With r2SCAN, we obtain for Hf2FeGe (P21/m) a stiffness coefficient c11 of 251 GPa, a stiffness coefficient c12 of 83.7 GPa, a stiffness coefficient c13 of 80.2 GPa, a stiffness coefficient c22 of 206 GPa, a stiffness coefficient c23 of 142 GPa and a stiffness coefficient c33 of 179 GPa.

Calculations on NiPt₃Ga (Cmcm) with r2SCAN yield a mean net atomic charge of Ni from Bader analysis of 0.39 e, a mean net atomic charge of Pt from Bader analysis of -0.44 e and a mean net atomic charge of Ga from Bader analysis of 0.93 e.

Calculations on LaYPd₂In₄ (Amm2) with r2SCAN yield a Pd 4d PDOS per atom integrated over occupied states of 9.3, an EF-referenced center of mass of the occupied Pd 4d partial DOS of -3.28 eV, an In 5s PDOS per atom integrated over occupied states of 1.1, an EF-referenced center of mass of the occupied In 5s partial DOS of -5.88 eV, an In 5p PDOS per atom integrated over occupied states of 2.1 and an EF-referenced center of mass of the occupied In 5p partial DOS of -2.61 eV.

With r2SCAN, we obtain for CaScZn4 (Pmmm) an imaginary part of the dielectric constant due to interband transitions at 3 eV of 8.5 and an imaginary part of the dielectric constant due to interband transitions at 5 eV of 8.4.

Calculations on LaAcMgO₄ (Cmcm) with r2SCAN yield a minimum Mg–O interatomic distance of 1.96 Å, a minimum La–O interatomic distance of 2.37 Å and a minimum Ac–O interatomic distance of 2.45 Å.

With r2SCAN, we obtain for Zr2Nb2Pt (I4/mmm) (remark: metallic, and in good metals electrons carry most of the heat) a K/G of 3.08, a longitudinal speed of sound of 4.79 km/s, a transverse wave speed cT of 2.28 km/s, an average acoustic velocity of 2.57 km/s, a Debye temperature θD of 286 K and a minimum lattice thermal conductivity κ_min of 0.73 W/mK.

With r2SCAN, we obtain for CrCoRh (Cmcm) a largest sphere-integrated spin magnetisation of 2.58 Bohr magnetons.

With r2SCAN+rVV10, we obtain for Cs2YPuSe4 (P2/m) a V/N of 32.8 Å³ per atom.

Calculations on CaY2IrO6 (P21/c) with r2SCAN yield a main component Vzz of the EFG tensor at Y of -11.5 ×10²¹ V/m², an EFG asymmetry (Y) of 0.66, a main component Vzz of the EFG tensor at Ca of -1.84 ×10²¹ V/m², an EFG asymmetry (Ca) of 0.45, a magnitude of e²qQ/h at the Ca site of 1.81 MHz and a highest nuclear quadrupole resonance frequency of calcium of 0.380 MHz.

Calculations on CsRb2AuO2 (Pnma) with r2SCAN+rVV10 yield a V/N of 25.3 Å³ per atom.

With r2SCAN, we obtain for La₃Ag₉Ga₂ (Immm) a mean net atomic charge of La from Bader analysis of 1.54 e, a mean net atomic charge of Ag from Bader analysis of -0.49 e and a mean net atomic charge of Ga from Bader analysis of -0.09 e.

With r2SCAN, we obtain for BaPrNpO6 (P-31c) a formation enthalpy of -3.09 eV/atom.

Calculations on GdCuW₂O₈ (P1̄) with r2SCAN shifted to the HSE06 gap yield a direct absorption edge (α = 1 μm⁻¹) of 2.79 eV, a calculated offset of the absorption onset above the band gap of 0.05 eV, a direct absorption edge (α = 10 μm⁻¹) of 2.95 eV, an absorption coefficient at 589 nm from direct transitions of 0.00 per μm and a limiting efficiency of a 0.5-micrometre-thick solar cell based on the direct absorption spectrum of 7.0 %.

With r2SCAN, we obtain for MnRhTiSe4 (Cm) a site-projected magnetic moment of Mn of 4.17 Bohr magnetons, a site-projected magnetic moment of Rh of -0.26 Bohr magnetons and a site-projected magnetic moment of Ti of -0.04 Bohr magnetons.

With r2SCAN, we obtain for Nb₂VB₄ (Immm) a stiffness coefficient c11 of 591 GPa, a stiffness coefficient c12 of 145 GPa, a stiffness coefficient c13 of 127 GPa, a stiffness coefficient c22 of 478 GPa, a stiffness coefficient c23 of 166 GPa and a stiffness coefficient c33 of 561 GPa.

Calculations on ZrReSi₂ (Pbam) with r2SCAN yield an average Bader volume of Zr of 13.4 Å3, an average Bader volume of Re of 18.6 Å3 and an average Bader volume of Si of 15.4 Å3.